First-principles data

PBEsol ΔSCF on r²SCAN+rVV10 geometries predicts that a C atom (bonded to 3 H and C; one of 4 alike) of intact adsorbed Hf(NEtMe)4 on amorphous SiO2 surface with F at an areal density of 4.1 atoms/nm² (θ = 0.69 nm⁻²) (remark: not checked against measurements; one small patch, and a learned potential made the glass; the surface is metastable, as it has a lower form) has a core-level C 1s binding-energy shift (relative to C bonded to 3 H and C in gaseous Hf(NEtMe)4) of 0.45 eV.
HSE06 ΔSCF on r²SCAN+rVV10 geometries predicts that a C atom (in CH3; bonded to 3 H, and to Si of the surface) of reacted HfCp2Me2 (split into C11H13FHf (with F from the slab, with no bond to the surface) and CH3 (on Si)) on β-Si3N4 (0001) surface holding 6.0 F atoms and 6.0 NH species per nm² (θ = 0.67 nm⁻²) (remark: not checked against measurements; other products may be lower) has a core-level C 1s binding-energy shift (relative to C bonded to 3 H and Hf in gaseous HfCp2Me2) of 0.98 eV.